Computed values

At the r²SCAN+rVV10 level, Cl1 O2 Ta1 in Cmcm shows a K_0 of 67 GPa. According to r²SCAN+rVV10, Cu1 Sr2 Zn1 in R3m has a K_0 of 23 GPa. At the r2SCAN level, O6 Rh1 Sr2 Y1 in P21/c shows a K_0 of 148 GPa. At the r²SCAN+U level, Mo1 O12 P3 Ti1 Zn1 in R3c shows a K_0 of 137 GPa. According to r2SCAN, Cu1 F6 Pb1 in P-1 has a K_0 of 25 GPa. According to r2SCAN, Cu1 Mg14 O16 Zn1 in P4/mmm has a K_0 of 169 GPa. At the r2SCAN level, Co2 Hf3 Zr2 in C2/m shows a K_0 of 116 GPa. At the r²SCAN+rVV10 level, Ag2 Ba1 Ge1 S2 Se2 in C2 shows a K_0 of 44 GPa.